DFT-PBEsol run on bare a-InGaZnO₄ (amorphous InGaZnO₄) surface, band of the Al-O stretch of O bonded to Al and Ga (mixed with the Ga-O stretch of O bonded to Al and Ga; one mode per cell) at the reacting site after the step AlMe2* → AlMe* + Me* (earlier: AlMe3 monomer dissociates at its bond to Me), 1.2 nm² cell (remark: not checked against measurements; one small patch, and a learned potential made the glass; the product may have lower forms; rough, from few k-points) finished: IR intensity per cell summed over both in-plane directions = 560 km/mol
rev-vdW-DF2 run on bare ruthenium (0001) substrate, band of the bend of CH bonded to two C and Ru (mixed with the C-C stretch of CH bonded to two C and Ru; the 4th highest in wavenumber of 6 such; 2 modes per cell) at the reacting site after the step RuCp2 → C10H9Ru* + H* (RuCp2 dissociates at a C-H bond of a ring), 1.0 nm² cell (remark: not checked against measurements; the product may have lower forms) finished: IR intensity per cell from the dynamic dipole normal to the surface = 2.6 km/mol
r2SCAN+rVV10 run on Q³ α-cristobalite SiO₂(101) surface (4.9 SiOH nm⁻²), band of the bend of OH bonded to Hf and Si (mixed with the bend of OH bonded to Hf; Hf-O stretch of OH bonded to Hf; the lower in wavenumber of 2 such; 2 modes per cell) at the reacting site before the step Hf-O-H* + SiMe3(NMe2) → Hf-O-SiMe3* + HNMe2 (earlier: HfCl4 binds at O-H and loses Cl as HCl, then H2O replaces the grafted group's Cl with OH, releasing HCl (three times)), 1.6 nm² cell (remark: not checked against measurements; less sure, as it couples to atoms that were held) finished: IR intensity per cell from the dynamic dipole normal to the surface = 33 km/mol
DFT-PBEsol run on hydroxylated (001) surface of monoclinic HfO₂ with 7.6 bridging OH groups per nm², band of the bend of OH bonded to two Hf (the 2nd highest in wavenumber of 5 such; one mode per cell) at the reacting site after the step O-H* + (O)2HfCl2* → (O)3HfCl* + HCl (earlier: HfCl4 binds at O-H and loses Cl as HCl, then the grafted group loses Cl as HCl to another O-H; one surface proton had also moved), 1.1 nm² cell (remark: not checked against measurements; the product may have lower forms) finished: IR intensity per cell from the dynamic dipole normal to the surface = 0.2 km/mol
rev-vdW-DF2 run on amorphous Si₃N₄ surface terminated with 4.3 NH₂ and 4.3 NH groups per nm², band of the symmetric N-H stretch of hydrogen-bonded NH2 bonded to Si (one mode per cell) at the reacting site after the step N-H* + HfCl4 → N-HfCl3* + HCl, 1.2 nm² cell (remark: not checked against measurements; one small patch, and a learned potential made the glass; the product may have lower forms) finished: IR intensity per cell from the dynamic dipole normal to the surface = 36 km/mol
DFT-PBEsol run on OH-terminated α-Al₂O₃(0001) with 15.3 bridging OH nm⁻², band of the antisymmetric deformation of CH3 bonded to Si (6 modes per cell) at the reacting site before the step O-SiMe3* + ZnEt2 → O-ZnEt* + SiMe3Et (earlier: SiMe3(NMe2) binds at O-H and loses NMe2 as HNMe2), 1.4 nm² cell (remark: not checked against measurements) finished: IR intensity per cell from the dynamic dipole normal to the surface = 11 km/mol
r2SCAN+rVV10 run on bare molybdenum (110) substrate, band of the up-and-down vibration of H bonded to three Mo (mixed with the in-plane vibration of H bonded to three Mo; one mode per cell) at the reacting site after the step OH* → O* + H* (earlier: OH is adsorbed alone), 1.1 nm² cell (remark: not checked against measurements; the product may have lower forms) finished: IR intensity per cell from the dynamic dipole normal to the surface = 1.1 km/mol
r2SCAN+rVV10 run on bare Ir(111), band of the symmetric Ir-O stretch of O bonded to three Ir (one mode per cell) at the reacting site after the step RuO4 → RuO3* + O*, 1.0 nm² cell (remark: not checked against measurements; the product may have lower forms) finished: IR intensity per cell from the dynamic dipole normal to the surface = 2.0 km/mol
rev-vdW-DF2 run on otherwise H-terminated Si(110), band of the Si-H stretch of SiH2 bonded to Cl and Ge (the higher in wavenumber of 2 such; one mode per cell) at the reacting site after the step SiH2Cl2(g) → SiH2Cl* + Cl* (at two bonded surface atoms (bare Si and bare Ge)), 1.3 nm² cell (remark: not checked against measurements; the product may have lower forms) finished: IR intensity per cell from the dynamic dipole normal to the surface = 0.5 km/mol
r2SCAN+rVV10 run on hydroxylated hexagonal La₂O₃(0001) with 10.0 × 10¹⁴ OH per cm², band of the bend of OH bonded to Hf and two La (the highest in wavenumber of 3 such; one mode per cell) at the reacting site after the step O-H* + HfCl4 → O-HfCl3* + HCl, 1.2 nm² cell (remark: not checked against measurements; one of several forms of this termination; the product may have lower forms) finished: IR intensity per cell from the dynamic dipole normal to the surface = 68 km/mol
DFT-PBEsol run on 4H-SiC(0001) surface with each topmost Si atom terminated by one H, band of the rock of CH3 bonded to N (mixed with the antisymmetric N-C stretch of CH3 bonded to N; the 2nd highest in wavenumber of 3 such; 4 modes per cell) at the reacting site after the step Si-H* + Hf(NMe2)4 → Si-Hf(NMe2)3* + HNMe2, 1.0 nm² cell (remark: not checked against measurements; the product may have lower forms; rough, from few k-points) finished: IR intensity per cell summed over both in-plane directions = 3.4 km/mol
DFT-PBEsol run on bare aluminum (111) substrate, band of the antisymmetric Al-N stretch of N bonded to two Al and two C (mixed with the skeletal bend at N bonded to two Al and two C; one mode per cell) at the reacting site after the step SiMe3* → SiMe2* + Me* (earlier: SiMe3(NMe2) dissociates at its bond to NMe2), 1.1 nm² cell (remark: not checked against measurements; the product may have lower forms) finished: IR intensity per cell from the dynamic dipole normal to the surface = 0.4 km/mol
DFT-PBEsol run on hydroxylated (001) surface of monoclinic ZrO₂ with 7.5 bridging OH groups per nm², band of the O-H stretch of hydrogen-bonded OH bonded to two Zr (the higher in wavenumber of 2 such; one mode per cell) at the reacting site after the step O-H* + MoO2Cl2 → O-MoO2Cl* + HCl, 1.1 nm² cell (remark: not checked against measurements; the product may have lower forms; rough, from few k-points) finished: IR intensity per cell summed over both in-plane directions = 1500 km/mol
rev-vdW-DF2 run on bare GaN(10-10) surface, band of the antisymmetric C-H stretch of CH3 bonded to Si (the 2nd highest in wavenumber of 3 such; 2 modes per cell) at the reacting site after the step SiMe3(NMe2) → SiMe3* + NMe2*, 1.0 nm² cell (remark: not checked against measurements; the product may have lower forms) finished: IR intensity per cell from the dynamic dipole normal to the surface = 1.2 km/mol